Calculated properties

* amorphous InGaZnO_x (In/Ga/Zn molar ratio 1/3/6), In atom (bonded to 4 O; 3.65 Å from the defect) at an O vacancy with one H 4.0 Å away (charge -1; as H on metal; the missing O was bonded to 2 Ga and 2 Zn; the metals nearest to the vacant site are Ga at 1.3 Å, Zn at 1.8 Å, Zn at 2.0 Å, Zn at 3.1 Å and Ga at 3.6 Å): r2SCAN (remark: not checked against measurements; a learned potential made the glass; metals trap two of the electrons, and in HSE06 such forms are almost never as stable as charge +1; includes a lasting rearrangement of the glass; without the cell's charged background, about 0.2 eV higher per unit of positive charge; with the core hole its sign may differ) initial-state In 1s binding-energy shift (relative to its element's mean in the defect-free film) 0.44 eV, initial-state In 1s binding-energy shift (relative to the same atom without the defect) -0.01 eV
* amorphous-phase In₂O₃, In atom (bonded to 6 O; 3.08 Å from the defect) at an O vacancy (charge +2; the missing O was bonded to 4 In; nearest metals In at 2.4 Å, In at 2.4 Å, In at 2.4 Å, In at 2.5 Å and In at 3.1 Å): r2SCAN (remark: not checked against measurements; a learned potential made the glass; without the cell's charged background, about 0.2 eV higher per unit of positive charge; with the core hole its sign may differ) initial-state In 1s binding-energy shift (relative to its element's mean in the defect-free film) -0.06 eV, initial-state In 1s binding-energy shift (relative to the same atom without the defect) 0.05 eV
* amorphous In-Zn-O with In:Zn = 1:1, In atom (bonded to 5 O; 3.35 Å from the defect) at an O vacancy (charge +2; the missing O was bonded to 1 In and 2 Zn; nearest metals Zn at 2.1 Å, Zn at 2.1 Å, In at 2.5 Å, In at 3.4 Å and Zn at 3.5 Å): r2SCAN (remark: not checked against measurements; a learned potential made the glass; without the cell's charged background, about 0.2 eV higher per unit of positive charge; with the core hole its sign may differ) initial-state In 1s binding-energy shift (relative to its element's mean in the defect-free film) 0.11 eV, initial-state In 1s binding-energy shift (relative to the same atom without the defect) 0.08 eV
* amorphous In-Ga-Zn oxide (In:Ga:Zn = 5:1:3), In atom (bonded to 5 O; 3.00 Å from the defect) at an O vacancy (charge +2; the missing O was bonded to 3 In and 1 Zn; nearest metals Zn at 2.2 Å, In at 2.4 Å, In at 2.5 Å, In at 2.6 Å and In at 3.0 Å): r2SCAN (remark: not checked against measurements; a learned potential made the glass; without the cell's charged background, about 0.2 eV higher per unit of positive charge; with the core hole its sign may differ) initial-state In 1s binding-energy shift (relative to its element's mean in the defect-free film) 0.29 eV, initial-state In 1s binding-energy shift (relative to the same atom without the defect) -0.03 eV
* amorphous InGaZnO_x (In/Ga/Zn molar ratio 10/1/1), In atom (bonded to 5 O; to 6 O without the defect; 2.88 Å from the defect) at an O vacancy (charge +2; the missing O was bonded to 3 In and 1 Ga; nearest metals Ga at 2.0 Å, In at 2.3 Å, In at 2.4 Å, In at 2.9 Å and In at 3.5 Å): r2SCAN (remark: not checked against measurements; a learned potential made the glass; includes a lasting rearrangement of the glass; without the cell's charged background, about 0.2 eV higher per unit of positive charge; with the core hole its sign may differ) initial-state In 1s binding-energy shift (relative to its element's mean in the defect-free film) 0.01 eV, initial-state In 1s binding-energy shift (relative to the same atom without the defect) 0.09 eV
* amorphous In-Ga-Zn oxide (In:Ga:Zn = 2:1:3), In atom (bonded to 5 O; to 4 O without the defect; 3.38 Å from the defect) at an O vacancy holding two H (charge 0; as two H on metals; the missing O was bonded to 3 In and 1 Zn; nearest metals In at 2.0 Å, In at 2.1 Å, Zn at 2.5 Å, In at 2.6 Å and Zn at 3.2 Å): r2SCAN (remark: not checked against measurements; a learned potential made the glass; with the core hole its sign may differ) initial-state In 1s binding-energy shift (relative to its element's mean in the defect-free film) 0.28 eV, initial-state In 1s binding-energy shift (relative to the same atom without the defect) -0.02 eV
* amorphous In-Ga oxide (In:Ga = 1:1), In atom (bonded to 5 O and 1 H; to 6 O without the defect; 2.28 Å from the defect) at an O vacancy holding one H (charge +1; as H on metal; the missing O was bonded to 2 In and 1 Ga; nearest metals Ga at 1.7 Å, In at 2.2 Å, In at 2.3 Å, In at 3.6 Å and In at 3.7 Å): r2SCAN (remark: not checked against measurements; a learned potential made the glass; without the cell's charged background, about 0.2 eV higher per unit of positive charge; with the core hole its sign may differ) initial-state In 1s binding-energy shift (relative to its element's mean in the defect-free film) 0.75 eV, initial-state In 1s binding-energy shift (relative to the same atom without the defect) 0.60 eV
* amorphous In-Ga-O with In:Ga = 2:1, In atom (bonded to 6 O; 3.71 Å from the defect) at an O vacancy holding one H (charge -1; as H on metal; the missing O was bonded to 2 In and 2 Ga; nearest metals In at 1.6 Å, In at 2.0 Å, Ga at 2.2 Å, Ga at 3.0 Å and Ga at 3.3 Å): r2SCAN (remark: not checked against measurements; a learned potential made the glass; it may ionize in a larger cell; metals trap two of the electrons, and in HSE06 such forms are almost never as stable as charge +1; includes a lasting rearrangement of the glass; without the cell's charged background, about 0.2 eV higher per unit of positive charge; with the core hole its sign may differ) initial-state In 1s binding-energy shift (relative to its element's mean in the defect-free film) 0.01 eV, initial-state In 1s binding-energy shift (relative to the same atom without the defect) -0.23 eV
* amorphous InGaZnO_x (In/Ga/Zn molar ratio 2/3/1), In atom (bonded to 5 O; 3.19 Å from the defect) at an O vacancy (charge +2; the missing O was bonded to 2 In, 1 Ga and 1 Zn; nearest metals In at 2.1 Å, Ga at 2.2 Å, In at 2.3 Å, Zn at 2.6 Å and In at 3.2 Å): r2SCAN (remark: not checked against measurements; a learned potential made the glass; without the cell's charged background, about 0.2 eV higher per unit of positive charge; with the core hole its sign may differ) initial-state In 1s binding-energy shift (relative to its element's mean in the defect-free film) 0.59 eV, initial-state In 1s binding-energy shift (relative to the same atom without the defect) 0.20 eV
* amorphous InGaZnO_x (In/Ga/Zn molar ratio 3/1/1), In atom (bonded to 5 O; 3.86 Å from the defect) at an O vacancy holding two H (charge 0; as two H on metals; the missing O was bonded to 2 In and 1 Ga; nearest metals In at 1.8 Å, Ga at 2.0 Å, In at 2.9 Å, Zn at 3.1 Å and In at 3.3 Å): r2SCAN (remark: not checked against measurements; a learned potential made the glass; includes a lasting rearrangement of the glass; with the core hole its sign may differ) initial-state In 1s binding-energy shift (relative to its element's mean in the defect-free film) 0.14 eV, initial-state In 1s binding-energy shift (relative to the same atom without the defect) -0.02 eV
* amorphous-phase InGaZnO₄, In atom (bonded to 6 O; 3.77 Å from the defect) at an O vacancy with one H 4.0 Å away (charge -1; as H on metal; the missing O was bonded to 1 In, 1 Ga and 1 Zn; the metals nearest to the vacant site are Ga at 1.4 Å, In at 1.7 Å, Zn at 2.2 Å, Zn at 3.3 Å and In at 3.5 Å): r2SCAN (remark: not checked against measurements; a learned potential made the glass; metals trap two of the electrons, and in HSE06 such forms are almost never as stable as charge +1; without the cell's charged background, about 0.2 eV higher per unit of positive charge; with the core hole its sign may differ) initial-state In 1s binding-energy shift (relative to its element's mean in the defect-free film) 0.12 eV, initial-state In 1s binding-energy shift (relative to the same atom without the defect) 0.21 eV
* amorphous In-Zn-O with In:Zn = 1:2, In atom (bonded to 5 O; 3.42 Å from the defect) at an O vacancy holding one H (charge +1; as H on metal; the missing O was bonded to 1 In and 3 Zn; nearest metals Zn at 1.9 Å, Zn at 1.9 Å, In at 2.4 Å, Zn at 2.8 Å and In at 3.0 Å): r2SCAN (remark: not checked against measurements; a learned potential made the glass; includes a lasting rearrangement of the glass; without the cell's charged background, about 0.2 eV higher per unit of positive charge; with the core hole its sign may differ) initial-state In 1s binding-energy shift (relative to its element's mean in the defect-free film) -0.06 eV, initial-state In 1s binding-energy shift (relative to the same atom without the defect) 0.01 eV
* amorphous In-Ga-Zn oxide (In:Ga:Zn = 2:1:1), In atom (bonded to 5 O; 3.53 Å from the defect) at an O vacancy (charge +2; the missing O was bonded to 3 In and 1 Zn; nearest metals In at 2.2 Å, In at 2.4 Å, In at 2.4 Å, Zn at 2.9 Å and Ga at 3.5 Å): r2SCAN (remark: not checked against measurements; a learned potential made the glass; includes a lasting rearrangement of the glass; without the cell's charged background, about 0.2 eV higher per unit of positive charge; with the core hole its sign may differ) initial-state In 1s binding-energy shift (relative to its element's mean in the defect-free film) 0.25 eV, initial-state In 1s binding-energy shift (relative to the same atom without the defect) 0.03 eV
* amorphous In-Zn-O with In:Zn = 2:1, In atom (with a share of the trapped electrons; neighbours O at 2.11, 2.16, 2.23 and 2.54 Å; nearest metal In at 2.87 Å; 1.7 Å from the defect) at an O vacancy (charge 0; the missing O was bonded to 3 In; nearest metals In at 1.7 Å, In at 2.1 Å, In at 3.4 Å, In at 3.6 Å and In at 3.8 Å): r2SCAN (remark: not checked against measurements; a learned potential made the glass; it may ionize in a larger cell; with the core hole its sign may differ) initial-state In 1s binding-energy shift (relative to its element's mean in the defect-free film) 0.20 eV, initial-state In 1s binding-energy shift (relative to the same atom without the defect) 0.05 eV
* amorphous InGaZnO_x (In/Ga/Zn molar ratio 1/4/1), In atom (bonded to 5 O; to 6 O without the defect; 2.32 Å from the defect) at an O vacancy (charge 0; the missing O was bonded to 1 In, 2 Ga and 1 Zn; nearest metals Ga at 1.5 Å, Zn at 1.8 Å, In at 2.3 Å, Ga at 2.8 Å and Zn at 3.1 Å): r2SCAN (remark: not checked against measurements; a learned potential made the glass; with the core hole its sign may differ) initial-state In 1s binding-energy shift (relative to its element's mean in the defect-free film) 0.22 eV, initial-state In 1s binding-energy shift (relative to the same atom without the defect) 0.25 eV
* amorphous In-Ga-O with In:Ga = 3:1, In atom (bonded to 6 O; 3.38 Å from the defect) at an O vacancy with one H 3.2 Å away (charge -1; as H on metal; the missing O was bonded to 4 In; the metals nearest to the vacant site are In at 1.8 Å, In at 1.8 Å, In at 2.4 Å, In at 3.8 Å and In at 3.8 Å): r2SCAN (remark: not checked against measurements; a learned potential made the glass; metals trap two of the electrons, and in HSE06 such forms are almost never as stable as charge +1; without the cell's charged background, about 0.2 eV higher per unit of positive charge; with the core hole its sign may differ) initial-state In 1s binding-energy shift (relative to its element's mean in the defect-free film) -0.21 eV, initial-state In 1s binding-energy shift (relative to the same atom without the defect) -0.13 eV
* amorphous InGaZnO_x (In/Ga/Zn molar ratio 4/2/3), In atom (bonded to 5 O; 3.79 Å from the defect) at an O vacancy holding one H (charge -1; as H on metal; the missing O was bonded to 2 In and 1 Ga; nearest metals In at 1.8 Å, In at 1.8 Å, Ga at 2.1 Å, In at 3.1 Å and Ga at 3.2 Å): r2SCAN (remark: not checked against measurements; a learned potential made the glass; it may ionize in a larger cell; metals trap two of the electrons, and in HSE06 such forms are almost never as stable as charge +1; without the cell's charged background, about 0.2 eV higher per unit of positive charge; with the core hole its sign may differ) initial-state In 1s binding-energy shift (relative to its element's mean in the defect-free film) 0.29 eV, initial-state In 1s binding-energy shift (relative to the same atom without the defect) -0.01 eV
* amorphous InGaZnO_x (In/Ga/Zn molar ratio 5/1/6), In atom (with a share of the trapped electrons; neighbours O at 2.12, 2.24, 2.33 and 2.45 Å; nearest metal In at 2.99 Å; 2.13 Å from the defect) at an O vacancy holding one H (charge -1; as H on metal; the missing O was bonded to 4 In; nearest metals In at 1.5 Å, In at 2.1 Å, In at 2.2 Å, In at 2.5 Å and Zn at 3.7 Å): r2SCAN (remark: not checked against measurements; a learned potential made the glass; it may ionize in a larger cell; metals trap two of the electrons, and in HSE06 such forms are almost never as stable as charge +1; without the cell's charged background, about 0.2 eV higher per unit of positive charge; with the core hole its sign may differ) initial-state In 1s binding-energy shift (relative to its element's mean in the defect-free film) 0.28 eV, initial-state In 1s binding-energy shift (relative to the same atom without the defect) 0.12 eV
* amorphous In-Ga oxide (In:Ga = 1:5), In atom (bonded to 6 O; 2.40 Å from the defect) at interstitial H (charge +1; as a hydroxyl; nearest metals Ga at 2.3 Å, In at 2.4 Å, Ga at 2.5 Å, In at 2.7 Å and Ga at 2.8 Å): r2SCAN (remark: not checked against measurements; a learned potential made the glass; without the cell's charged background, about 0.2 eV higher per unit of positive charge; with the core hole its sign may differ) initial-state In 1s binding-energy shift (relative to its element's mean in the defect-free film) 0.32 eV, initial-state In 1s binding-energy shift (relative to the same atom without the defect) 0.25 eV
* amorphous In-Zn-O with In:Zn = 5:1, In atom (bonded to 5 O; 3.79 Å from the defect) at interstitial H (charge -1; as H on metal; nearest metals In at 1.9 Å, In at 2.0 Å, In at 2.9 Å, In at 3.1 Å and In at 3.3 Å): r2SCAN (remark: not checked against measurements; a learned potential made the glass; usually not the lowest form at this charge; includes a lasting rearrangement of the glass; without the cell's charged background, about 0.2 eV higher per unit of positive charge; with the core hole its sign may differ) initial-state In 1s binding-energy shift (relative to its element's mean in the defect-free film) 0.25 eV, initial-state In 1s binding-energy shift (relative to the same atom without the defect) -0.10 eV